First-principles data

formula; space group; theory; remark; formation enthalpy [eV per atom]; measured
AuInRhY; Pmmm, orthorhombic; r²SCAN; -; -0.64; -
Al4Si; I4/m, tetragonal; LDA; -; 0.06; -
Al2PdY; Cmcm, orthorhombic; r²SCAN; -; -0.85; -
NbTa2V; Fm-3m, cubic; r²SCAN+SOC; -; 0.04; -
GaInYZr; F-43m, cubic; r²SCAN+D3(BJ); -; -0.42; -
BaGa2Ni2; I4/mmm, tetragonal; revTPSS; doubtful: it includes the strain energy of another functional's geometry; -0.21; -
AuCuLa2; Amm2, orthorhombic; HSE06; doubtful: it includes the strain energy of another functional's geometry; -0.50; -
Mo2Si4TaV; Pmm2, orthorhombic; AM05; doubtful: it includes the strain energy of another functional's geometry; -0.35; -
Ag2CaZr2; I4/mmm, tetragonal; rev-vdW-DF2; -; 0.04; -
AgCu3K4; Pmm2, orthorhombic; r²SCAN; -; 0.30; -
MgRhZr; P4/nmm, tetragonal; PBEsol; -; -0.52; -
AlCd2N4P; Pmn2_1, orthorhombic; HSE06; -; -0.45; -
Ba2CaMgSe4; P2/m, monoclinic; PBEsol; -; -1.79; -
Mg2Pt3Zn3; Amm2, orthorhombic; vdW-DF2; doubtful: this method may have relaxed the cell to another structure than the given one; -0.64; -
Au2CuGeSr; Imm2, orthorhombic; PBEsol; -; -0.40; -
argyrodite ClLi6O5P; -; SevenNet-0+D3(BJ) (machine-learned potential); -; -2.30; -
C3Ta2Ti3V; P3m1, trigonal; PET-OMAD-S (machine-learned potential); -; -0.65; -
Mo3Rh; Fm-3m, cubic; MS2; -; 0.22; -
F6NiV; R-3, rhombohedral; PBEsol; not the ground state; -2.37; -
HfMg10Zr; C2/m, monoclinic; r²SCAN; -; 0.08; -
AlZr5; Cmmm, orthorhombic; PBEsol; -; -0.19; -
AcLuNa2Se4; P2/m, monoclinic; HSE06; -; -1.87; -
TeZn; I4/m, tetragonal; N12; doubtful: it includes the strain energy of another functional's geometry; -0.29; TeZn (zincblende, F-43m): formation enthalpy -0.6177 eV/atom (298 K)
AgAu5TaNbS8; P-4m2; AM05; -; -0.35; -
AgIr3Sr2; R-3m, rhombohedral; PBEsol; -; -0.15; -
OsRu3Se8; R-3, rhombohedral; PBEsol; -; -0.43; -
Ag3Cs2H5; C2/m, monoclinic; PBEsol; -; 0.02; -
MgZn2S3; P3m1; PBEsol; -; -1.01; -
GaInTe2; Pmn2_1, orthorhombic; mBEEF; doubtful: it includes the strain energy of another functional's geometry; -0.25; -
Br3Cs5FH; Cm, monoclinic; r²SCAN; -; -1.86; -
AgMo6Rh; Pm-3, cubic; r²SCAN+D3(BJ)-ATM; -; 0.23; -
AlGa2In3N6; P3m1, trigonal; r²SCAN; -; -0.44; -